Calculated properties

Calculations on the neutral C self-interstitial (C$_{i}$) in Ti$_{4}$AlSiC$_{2}$ (P-6m2) (32-atom cell, from the pure elements) with r2SCAN+rVV10 yield a formation enthalpy of 1.2 eV.

Calculations on a neutral H interstitial in YInSe3 (P3m1) (35-atom cell, from the pure elements) with SevenNet-0 (machine-learned potential) (remark: doubtful: it includes the strain energy of another functional's geometry) yield a formation enthalpy of 0.4 eV.

Calculations on a neutral Ta vacancy (site 2 of 2) in VTaNbC3 (P3m1) (48-atom cell, from the pure elements) with BEEF-vdW (remark: doubtful: it includes the strain energy of another functional's geometry) yield a formation enthalpy of 3.8 eV.

With DFT-HSE06, we obtain for the neutral Ag self-interstitial (Ag$_{i}$) in La$_{2}$YAg (C2/m) (32-atom cell, from the pure elements) (remark: doubtful: it includes the strain energy of another functional's geometry) a formation enthalpy of 0.3 eV.

Calculations on a neutral Cu vacancy (V$_{Cu}$) in RuCuAl$_{4}$ (P4/mmm) (24-atom cell, from the pure elements) with optB86b-vdW (remark: doubtful: it includes the strain energy of another functional's geometry) yield a formation enthalpy of 1.0 eV.

Calculations on a neutral Ti-on-Al antisite (Ti$_{Al}$) (next to 10 Al and 2 Ti) in TiAl$_{7}$ (Fm-3m) (32-atom cell, Ti-rich) with r2SCAN+rVV10 (remark: doubtful: it includes the strain energy of another functional's geometry) yield a formation enthalpy of -1.1 eV.

With SevenNet-0 (machine-learned potential), we obtain for the neutral P self-interstitial (P$_{i}$) in Ga$_{4}$PAsSb$_{2}$ (Amm2) (32-atom cell, from the pure elements) a formation enthalpy of 1.4 eV.

Calculations on a neutral Ge-on-Ag antisite (Ge$_{Ag}$) in Y$_{2}$AgGe$_{2}$ (P4/mbm) (30-atom cell, from the pure elements) with DFT-HSE06 (remark: doubtful: it includes the strain energy of another functional's geometry) yield a formation enthalpy of 0.1 eV.

Calculations on a neutral Al-on-In antisite (Al$_{In}$) (site 1 of 3) in In$_{5}$AlAs$_{6}$ (R3) (24-atom cell, from the pure elements) with DFT-PBEsol yield a formation enthalpy of -0.5 eV.

Calculations on a neutral Cu-on-Al antisite (Cu$_{Al}$) (next to 11 Al, 2 Cu and 2 Ru) in RuIrCu$_{2}$Al$_{8}$ (C222) (36-atom cell, from the pure elements) with DFT-PBEsol yield a formation enthalpy of 1.0 eV.

Calculations on a neutral O vacancy (V$_{O}$) (next to 2 Ta and 1 Ti) in MgTiTa$_{2}$O$_{8}$ (C2) (48-atom cell, from the pure elements) with DFT (LDA) (remark: doubtful: it includes the strain energy of another functional's geometry) yield a formation enthalpy of 6.0 eV.

With DFT-r2SCAN, we obtain for a neutral Cr vacancy in Cr2RhN (P-6m2) (36-atom cell, from the pure elements) a formation enthalpy of 2.1 eV.

With DFT-r2SCAN, we obtain for a neutral B-on-Si antisite (B$_{Si}$) in Co$_{5}$B$_{2}$Si (Fmmm) (32-atom cell, from the pure elements) a formation enthalpy of 1.1 eV.

Calculations on a neutral Si vacancy (V$_{Si}$) (next to 3 C) in Si$_{4}$C$_{3}$Ge (Pmc2$_{1}$) (32-atom cell, from the pure elements) with LDA+SOC (remark: doubtful: it includes the strain energy of another functional's geometry) yield a formation enthalpy of 3.5 eV.

With OFR2, we obtain for a neutral W-on-Mo antisite (W$_{Mo}$) (next to 4 Mo and 4 W) in W$_{5}$Mo$_{3}$ (Pmm2) (32-atom cell, W-rich) (remark: doubtful: it includes the strain energy of another functional's geometry) a formation enthalpy of 0.0 eV.

Calculations on a neutral Pb vacancy (site 3 of 7) in Pb7SSe4Te2 (I4mm) (28-atom cell, from the pure elements) with SevenNet-0 (machine-learned potential) yield a formation enthalpy of 1.3 eV.

With DFT-r2SCAN, we obtain for the neutral Co self-interstitial (Co$_{i}$) in Ba$_{3}$Co$_{4}$Ge$_{4}$ (I-43m) (33-atom cell, from the pure elements) (remark: doubtful: a missing or small moment may come from starting with too little spin, or none) a formation enthalpy of 2.8 eV.

Calculations on a neutral Zn vacancy (site 1 of 3) in Cd3Zn3S4Te2 (Cm) (36-atom cell, from the pure elements) with r2SCAN+SOC (remark: doubtful: it includes the strain energy of another functional's geometry) yield a formation enthalpy of 2.0 eV.

Calculations on a neutral Ba vacancy (V$_{Ba}$) in Ba$_{2}$Au$_{5}$Ge$_{3}$ (P-4m2) (30-atom cell, from the pure elements) with DFT-r2SCAN yield a formation enthalpy of 4.0 eV.

With PET-OMAD-S (machine-learned potential), we obtain for a neutral Rh-on-Ge antisite in YRhAl4Ge2 (R-3m) (32-atom cell, from the pure elements) a formation enthalpy of 0.4 eV.

With DFT-r2SCAN, we obtain for a neutral La-on-Co antisite in La2CoCuO6 (R-3) (40-atom cell, from the pure elements) (remark: doubtful: the cells may be in different spin or electronic states, so their differences needn't come from the stated change) a formation enthalpy of -1.9 eV.

Calculations on a neutral Rh interstitial in LaRhAl11 (P-1) (26-atom cell, from the pure elements) with r2SCAN+rVV10 (remark: doubtful: it includes the strain energy of another functional's geometry) yield a formation enthalpy of -0.6 eV.

Calculations on neutral interstitial Ar (Ar$_{i}$) in Sr$_{2}$Rh$_{5}$Zn$_{5}$ (Pmmm) (24-atom cell, from the pure elements) with SOGGA (remark: doubtful: it includes the strain energy of another functional's geometry) yield a formation enthalpy of 3.9 eV.

Calculations on neutral interstitial O (O$_{i}$) in Hf$_{4}$FePt (P4/mcc) (24-atom cell, from the pure elements) with DFT-PBEsol yield a formation enthalpy of -4.3 eV.

With DFT-r2SCAN, we obtain for the neutral Ga self-interstitial (Ga$_{i}$) in Ba$_{3}$Ga$_{2}$ (P4/mbm) (30-atom cell, Ba-rich) a formation enthalpy of 0.5 eV.

Calculations on a neutral Br-on-Cl antisite in a sheet of AgBrCl (36-atom cell, from the pure elements) with DFT-HSE06 (remark: doubtful: it includes the strain energy of another functional's geometry) yield a formation enthalpy of 0.0 eV.

With DFT-r2SCAN, we obtain for a neutral As vacancy (V$_{As}$) (next to 3 Al and 1 Ga) in Ga$_{2}$AlB$_{2}$As$_{5}$ (R3m) (30-atom cell, from the pure elements) a formation enthalpy of 3.0 eV.

With rVV10, we obtain for a neutral Te vacancy in Zn4Se3Te (Pmm2) (32-atom cell, from the pure elements) a formation enthalpy of 1.6 eV.

Calculations on the neutral Cd self-interstitial (Cd$_{i}$) in CdSn$_{2}$S$_{3}$ (Imm2) (30-atom cell, from the pure elements) with MACE-MPA-0 (machine-learned potential) (remark: doubtful: it includes the strain energy of another functional's geometry) yield a formation enthalpy of 1.4 eV.

Calculations on a neutral Cr-on-Li antisite (Cr$_{Li}$) (site 2 of 2) in Li$_{5}$CrCl$_{8}$ (Cmmm) (28-atom cell, from the pure elements) with DFT-r2SCAN yield a formation enthalpy of 2.5 eV.

Calculations on a neutral Y vacancy in Mg3Y3PtCuAl (P3) (27-atom cell, from the pure elements) with DFT-PBEsol yield a formation enthalpy of 2.9 eV.

With DFT-r2SCAN, we obtain for a neutral Ge vacancy (V$_{Ge}$) (site 1 of 3) in SnGe$_{5}$Te$_{6}$ (Pm) (24-atom cell, from the pure elements) (remark: doubtful) a formation enthalpy of 0.4 eV.